Calculated properties

GaAl2P2Sb (Cm), (010) surface, 8.0 Å film; GGA-PBEsol; ionization potential 5.3 eV